First-principles data

LuAl (Pm-3m), partner: sapphire(0001), face: (1 1 1) / a learned potential, on a structure that it relaxed and DFT didn't / interfacial adhesion work W_adh with α-alumina (0001) (MLIP energies and relaxed geometry, without DFT relaxation): 2.91 J/m²
Ti3P (P42/n), partner: sapphire(0001), face: (1 0 0) / a learned potential, on a structure that it relaxed and DFT didn't / interfacial adhesion work W_adh with α-alumina (0001) (MLIP energies and relaxed geometry, without DFT relaxation): 1.63 J/m² / MLIP wetting ratio on sapphire(0001) (MLIP-relaxed structure, no DFT relaxation): 0.33 / interface energy with α-Al₂O₃(0001) from a machine-learned potential, on a structure relaxed with that potential rather than DFT: 2.77 J/m²